Calculated properties

Ni2ScGe2 (I4/mmm), with the lattice vectors of ScNi2Si2
functional: SevenNet-0 (machine-learned potential)
remark: without LO-TO splitting
highest Γ-point phonon frequency: 299 cm⁻¹

AuBiOSe (Cmme), with the lattice vectors of YAuOSe
functional: r2SCAN meta-GGA
remark: without LO-TO splitting
highest Γ-point phonon frequency: 418 cm⁻¹

TiHgCu2S4 (I-42m)
functional: PET-OMAD-S (machine-learned potential)
remark: without LO-TO splitting
highest Γ-point phonon frequency: 412 cm⁻¹

Hg3Se2Te (Imm2)
functional: DFT (PBEsol)
remark: without LO-TO splitting
highest Γ-point phonon frequency: 172 cm⁻¹